DFT results

We ran GLLB-SC on beta-quartz BeF₂ and found that its computed band gap is 14.57 eV.